{"compound": "clean TiN(100) surface", "system": "tricarbonyl(trimethylenemethane)ruthenium adsorbed on a full inhibitor layer of benzaldehyde (bound by benzaldehyde → benzaldehyde*; 2.2 per nm²), less one molecule per cell,, 1.78 nm² cell, gas at 10 Pa", "method": "transition-state theory on optB88-vdW//r2SCAN+rVV10", "remark": "not checked against measurements; with estimated vibrations", "log10 of the equilibrium fractional coverage by the intact molecule at 250 °C, ignoring reactions": -4.9}
{"compound": "OH-terminated amorphous SiO2 (4.1 OH nm⁻²)", "system": "bis(hexafluoroacetylacetonato)copper adsorbed, 2.90 nm² cell, gas at 10 Pa", "method": "transition-state theory on optB88-vdW//r2SCAN+rVV10", "remark": "not checked against measurements; one patch of a glass that a learned potential made; the slab has a lower form", "log10 of the equilibrium fractional coverage by the intact molecule at 250 °C, ignoring reactions": -0.5}
{"compound": "OH-terminated amorphous HfO2 (6.7 OH nm⁻²)", "system": "H2O adsorbed on a full inhibitor layer of butanoic acid (bound by nPrCOOH + OH* → C4H7O2* + H2O; 5.0 per nm²), 1.19 nm² cell, gas at 10 Pa", "method": "transition-state theory on r2SCAN+rVV10", "remark": "this method missed its lab check on layers' densities and losses; one patch of a glass that a learned potential made", "log10 of the equilibrium fractional coverage by the intact molecule at 250 °C, ignoring reactions": -4.4}
{"compound": "Cu(111) (clean surface)", "system": "triethylaluminium adsorbed on a full inhibitor layer of aniline (bound by aniline → C6H6N* + ½ H2; 5.4 per nm²), 1.48 nm² cell, gas at 10 Pa", "method": "transition-state theory on rev-vdW-DF2//r2SCAN+rVV10", "remark": "not checked against measurements; with estimated vibrations", "log10 of the equilibrium fractional coverage by the intact molecule at 250 °C, ignoring reactions": -9.5}
{"compound": "W(110) (clean surface)", "system": "tetrakis(dimethylamido)hafnium adsorbed on a full inhibitor layer of imidazole (bound by imidazole → C3H3N2* + ½ H2; 6.1 per nm²), less one molecule per cell,, 1.48 nm² cell, gas at 10 Pa", "method": "transition-state theory on rev-vdW-DF2//r2SCAN+rVV10", "remark": "not checked against measurements; the inhibitors move aside, over an unknown barrier; with estimated vibrations", "log10 of the equilibrium fractional coverage by the intact molecule at 250 °C, ignoring reactions": -6.3}
{"compound": "Ru(0001) (clean surface)", "system": "bis(ethylcyclopentadienyl)ruthenium adsorbed on a full inhibitor layer of butylsilane (bound by SiH3(nBu) → SiC4H10* + H2; 6.3 per nm²), 1.57 nm² cell, gas at 10 Pa", "method": "transition-state theory on r2SCAN+rVV10", "remark": "not checked against measurements; the reference layer relaxed to a lower form; with estimated vibrations", "log10 of the equilibrium fractional coverage by the intact molecule at 250 °C, ignoring reactions": -8.6}